Computed values

crystal  symmetry  system  method  remark  result
pristine RuAl(110)  -  surface Ru atom (bonded to 6 Al and 4 Ru, and to Cl of the adsorbate; 0.1 Å above the adsorbate-free surface's top heavy atom; one of 2 alike) beside reacted SiH2Cl2 (split into ClSi (on Ru), 2 × H (on Ru) and Cl (on Al and Ru)), surface coverage 1.00 nm⁻²  RPBE ΔSCF on r2SCAN+rVV10 geometries  its lab check passed, but had no case like this; its calibration, in a metal, may not carry over; other products may be lower  core-level Ru 3d5/2 binding energy (from the Fermi level, calibrated to one measured line) 278.71 eV
the reaction CH3CH(CH3)O* → CH3C(CH3)O* + H* on Rh(111)  -  -  harmonic transition-state theory on rev-vdW-DF2  this method missed its lab check on barriers  log10 of the forward rate constant in s⁻¹ (200 °C) 7.9; log10 of the forward rate constant in s⁻¹ (300 °C) 8.8; log10 of the forward rate constant in s⁻¹ (400 °C) 9.4; log10 of the backward rate constant in s⁻¹ (300 °C, per site at unit coverages) 6.9
Si-terminated fluorite CoSi2(111) under a thin melt-quenched SiC layer  -  adlayer density 44 atoms/nm², ensemble average of 2 samples, crystal truncated with its outer layer 0.77 Å above the (Co) layer directly beneath, 2D cell area 147 Å²  PBEsol + Boltzmann transport  the same calculation in r2SCAN missed its lab check on pure metals; a learned potential made the layer  diffuseness 1 - p of electron scattering (share of drift momentum lost, 0 if specular) 0.843; added resistivity times thickness per surface of a thick film 15.66 μΩ cm nm
wurtzite gallium nitride  P6<sub>3</sub>mc, #186  Ga vacancy paired with Ga-site Al, charge state -2, total spin 1/2, approximate point group C1  PBEsol on HSE06 geometries  -  net spin on all the Al atoms 0.00 electrons; net spin on all the Ga atoms 0.01 electrons; net spin on all the N atoms 0.99 electrons
a Ge dangling bond (backed by three O) near the interface of nitrided GeO2 on Ge(001)  -  5.1 Å into the amorphous GeO2 from interface 1, Fermi level at the VBM of Ge, against H2 molecules  r²SCAN  one site in one model; the defect moves or rebonds away from this site; not checked against measurements  formation energy from the H-passivated site (charge +1) 1.11 eV
Si(100)(2×1)-Cl, one Cl atop each dimer atom  -  etch step (*Si)2(*SiCl)SiCl + Cl2(g) → (*Si)2SiCl2 + *SiCl2 (Cl2 breaking the Si-Si dimer bond), 1.18 nm² slab cell  rev-vdW-DF2//r2SCAN+rVV10  not checked against measurements  adsorption energy before reaction (negative if bound) -0.16 eV; reaction energy (from the separated reactants to the product) -1.43 eV
reaction Ru(CH2CHCHCH2)(PhEt)* + O* → Ru(CH2CHCHCH2)* + cyclo[C(CH2CH3)(O)CHCHCHCHCH]* on Ru(0001)  -  PhEt: ethylbenzene  harmonic transition-state theory on optB88-vdW//rev-vdW-DF2  the same calculation in rev-vdW-DF2 missed its lab check on barriers; the path may rise further; only an estimate, as no saddle converged  log10 of the forward rate constant in s⁻¹ (200 °C, per site at unit coverages) -4.9; log10 of the forward rate constant in s⁻¹ (300 °C, per site at unit coverages) -1.7; log10 of the forward rate constant in s⁻¹ (400 °C, per site at unit coverages) 0.5; log10 of the backward rate constant in s⁻¹ (300 °C, per site at unit coverages) 2.5
pristine TiN(100)  -  surface Ti atom (bonded to 5 N, and to N of the adsorbate; 0.1 Å below the adsorbate-free surface's top heavy atom) beside reacted N2O (split into N2 (on Ti) and O (on Ti)), surface coverage 0.86 nm⁻²  r2SCAN on r2SCAN+rVV10 geometries  other products may be lower  Bader charge of Ti (ground state) 1.83 e; Bader charge of Ti (with the core hole, counting its charge) 1.47 e
OSG network (SiCOH) of composition Si<sub>27</sub>C<sub>18</sub>O<sub>45</sub>H<sub>54</sub> with 1.5 silicon atoms per CH3 group  -  reaction Si-O + CH3OH → Si-OCH3 + H-O of one molecule with one Si-O bond, at one typical 1.62 Å bond of the attacked SiO4 unit, leaving O shared by 2 Si with a bond angle of 145°, transition-state values  r2SCAN+rVV10  the glass is a bond-switching model  Bader charge of the attacked Si 3.25 e; Bader charge of the leaving O -1.53 e; Bader charge of the molecule's O -1.32 e; Bader charge of the transferred H 0.65 e
beta-silicon carbide  -  C vacancy paired with Si-site P, global-minimum configuration found for each charge state  HSE  not checked against measurements  lowest principal value of the elastic dipole (positive if it expands the crystal) (charge +1, Fermi level at the valence band top) -12.5 eV; middle principal value of the elastic dipole (positive if it expands the crystal) (charge +1, Fermi level at the valence band top) -12.5 eV; highest principal value of the elastic dipole (positive if it expands the crystal) (charge +1, Fermi level at the valence band top) 14.5 eV
non-crystalline Ga-Zn oxide of metal composition Ga:Zn = 1:1  -  O atom (neighbours Ga at 1.86 Å (which has 3 O), Zn at 1.90 Å (4 O), Zn at 1.94 Å (5 O); 2.87 Å from the defect) at an O vacancy (charge +1; the missing O was bonded to 2 Ga and 1 Zn; nearest metals Ga at 1.6 Å, Zn at 2.6 Å, Ga at 2.7 Å, Ga at 3.1 Å and Zn at 3.2 Å)  LAK on r2SCAN geometries  a learned potential made the glass; this form is never the stable one in HSE06  net s spin on the atom (in its PAW sphere) 0.007 electrons; net p spin on the atom (in its PAW sphere) 0.061 electrons
an isolated pair of neutral Sc and Hg atoms  -  lowest electronic state found, relative to the separate atoms  scalar-relativistic MP2  not checked against measurements  interaction energy (1.1 Å apart) 112.7 eV; interaction energy (1.2 Å apart) 75.08 eV; interaction energy (1.3 Å apart) 50.77 eV; interaction energy (1.4 Å apart) 34.70 eV; interaction energy (1.5 Å apart) 24.01 eV; interaction energy (1.6 Å apart) 16.78 eV
the gas-phase dissociation InMe(OEt) → InMe + OEt  -  -  r2SCAN-D4//ωB97X-D3(BJ)  not checked against measurements; a structure keeps a stray imaginary mode  bond dissociation energy at 0 K 1.88 eV
the reaction TaI* → Ta* + I* on N-terminated ε-TaN(10-11)  -  -  rev-vdW-DF2  -  Ta-I distance in the transition state (breaking bond) 3.44 Å; magnitude of the transition state's imaginary frequency (rigid slab) 41 cm-1; net Bader charge on the adsorbate in the transition state 0.39 e; zero-point correction to the forward barrier -0.01 eV
gas-phase reaction SnMe3(NiPr2) → SnMe3(NHiPr) + propene  -  -  transition-state theory on ωB97M-V//PBE0-D3(BJ)  not checked against measurements  log10 of the high-pressure rate constant in s⁻¹ (200 °C) -15.1; log10 of the high-pressure rate constant in s⁻¹ (300 °C) -10.1; log10 of the high-pressure rate constant in s⁻¹ (400 °C) -6.6
the gas-phase reaction Si(NCO)4 → Si(NCO)3 + NCO  -  -  a collision-limit estimate on ωB97M(2)//PBE0-D3(BJ)  not checked against measurements  log10 of an upper bound on the high-pressure rate constant in s⁻¹ (200 °C) -38.6; log10 of an upper bound on the high-pressure rate constant in s⁻¹ (300 °C) -28.5; log10 of an upper bound on the high-pressure rate constant in s⁻¹ (400 °C) -21.3
Al3Sc  Pm-3m  I migration by the interstitial mechanism, at rest I takes a site of Al and pushes that atom out, under 1 bar of I2, as if the solution stayed dilute and no compound formed  r2SCAN+rVV10 + harmonic transition-state theory on rescaled r2SCAN geometries and vibrations  not checked against measurements; the small cell strains the interstitial, raising its energy; the small cell strains the saddle, raising its energy  log10 of the permeability in atoms/(m s) (100 °C) -73.5; log10 of the permeability in atoms/(m s) (400 °C) -32.9; log10 of the permeability in atoms/(m s) (800 °C) -14.1
gas-phase reaction GaCl2(NMe2) → GaHCl2 + MeN=CH2  -  -  r2SCAN-D4//PBE0-D3(BJ)  not checked against measurements  activation enthalpy at 298 K (one step) 170.1 kJ/mol
rearranged configuration of F-bearing a-SiO<sub>2</sub> after HF adsorption at 4.1 molecules/nm²  -  1.45 nm² slab cell  r2SCAN+rVV10  a rebuilt layer, which a real surface needn't reach; from a provisional projection; one patch of a glass that a learned potential made  mean ICOHP of the intact back bonds to O before the modification (surface Si bonded to 1 F of the added atoms) -9.00 eV; mean ICOHP of the intact back bonds to O after the modification (surface Si bonded to 1 F of the added atoms) -9.23 eV
zinc-blende boron phosphide  -  Cu interstitial, in the q = +1 charge state  r²SCAN  -  distance from Cu to B (the 4 nearest B) 2.05 Å; stretching force constant between Cu and B (the 4 nearest B) 6.4 eV/Å²; distance from Cu to P (the 6 nearest P) 2.36 Å; stretching force constant between Cu and P (the 6 nearest P) 3.9 eV/Å²
aqueous [ZrCl(OH)(H2O)6]²⁺  -  dodecahedral, singlet  ωB97M-V/SMD//B3LYP-D4 with no outer waters  -  intrinsic atomic orbital charge on Zr 1.69 e; intrinsic atomic orbital charge on the Cl ligand -0.51 e; intrinsic atomic orbital charge on the hydroxide ligand -0.38 e; mean intrinsic atomic orbital charge per water ligand 0.20 e; intrinsic atomic orbital charge on the most positive H 0.447 e
bare amorphous InGaZnO4  -  surface O atom (bonded to Ga and In, and to Si of the adsorbate; 0.1 Å below the adsorbate-free surface's top heavy atom) beside intact adsorbed Si2Cl6, coverage 0.86 per nm²  r2SCAN on r2SCAN+rVV10 geometries  one small patch, and a learned potential made the glass; at best metastable, as a reacted form is lower  Bader charge of O (ground state) -1.45 e; Bader charge of O (with the core hole, counting its charge) -0.88 e
O<sub>2</sub> on the bare (001) surface of TiSi<sub>2</sub> in the C54 structure  -  molecularly adsorbed at 0.64 per nm²  r2SCAN+rVV10  not checked against measurements; the thin slab distorts; the surface is metastable, as it has a lower form; at best metastable, as a reacted form is lower in r2SCAN+rVV10  adsorption energy (negative if bound) -3.55 eV
Mo(110), with half a layer of O in threefold hollows (2×1)  -  C atom (bonded to 3 H and C; one of 2 alike) of intact adsorbed iPrOH, coverage 0.89 per nm²  r2SCAN ΔSCF on r2SCAN+rVV10 geometries  the hole is probably overscreened in this small cell  core-level C 1s binding energy (from the Fermi level, calibrated to one measured line) 285.38 eV
amorphous In-Ga-Zn-O (In:Ga:Zn = 2:1:1)  -  O atom (bonded to 3 In and 1 Zn; 3.62 Å from the defect) at interstitial H (charge -1; as H on metal; nearest metals Ga at 1.6 Å, Zn at 2.4 Å, In at 2.7 Å, In at 3.3 Å and In at 3.3 Å)  LAK on r2SCAN geometries  such values missed their lab check; a learned potential made the glass; usually not the lowest form at this charge  quadrupole coupling C_Q of ¹⁷O -2.77 MHz
single zirconium atom adsorbed on the Si/Zr-terminated (211) face of Zr<sub>2</sub>Si in the CuAl<sub>2</sub> structure  -  unreconstructed, termination with the lowest surface energy  RPBE  the same calculation in r2SCAN missed its lab check on pure metals' adatoms; a lower path may exist; uses lower magnetic states in which it wasn't relaxed; this ideal face wouldn't be stable in equilibrium  migration barrier (across [-111]) 1.65 eV; activation energy of diffusion, formation plus migration (across [-111], stoichiometric crystal at 300 °C) 2.61 eV
adsorbed Co(CO)<sub>3</sub>(NO) on a bare α-Al<sub>2</sub>O<sub>3</sub> (0001) surface  -  molecularly adsorbed at 0.73 per nm²  r2SCAN+rVV10  not checked against measurements; a bond of the surface opens  adsorption energy (negative if bound) -1.27 eV
gaseous InH2(OiPr)  -  name: dihydrido(isopropoxo)indium  ωB97M-V without VV10//ωB97X-D3(BJ)  not checked against measurements  mean static electronic polarizability 12.1 Å³
gaseous SnF2Cl2⁻  -  doublet, anion of: dichlorodifluorotin  ωB97X-D3(BJ)  -  Hirshfeld charge on the Sn atom 0.43 e; Hirshfeld charge on each F atom -0.35 e; Hirshfeld charge on each Cl atom -0.36 e; Hirshfeld spin population on the Sn atom 0.47; Hirshfeld spin population on each F atom 0.04; Hirshfeld spin population on each Cl atom 0.22
interstitial H atom at the Σ11 (113)[1-10] symmetric tilt boundary of fluorite-structured NiSi<sub>2</sub>  -  0.72 nm² per solute atom  GGA-PBEsol  not checked against measurements  Rice-Wang change in the work of separation per solute atom (negative if embrittling) (solute left where the cleavage finds it) -0.27 eV
gaseous FeCl3⁻  -  anion of: iron trichloride  ωB97M-V//ωB97X-D3(BJ)  -  ground-state spin multiplicity 5
non-crystalline In-Zn oxide of metal composition In:Zn = 1:5  -  Zn atom (bonded to 5 O at 1.96 to 2.20 Å), pristine, quenched model 2  HSE06 on r2SCAN geometries  such values missed their lab check; a learned potential made the glass  quadrupole coupling C_Q of ⁶⁷Zn 18.0 MHz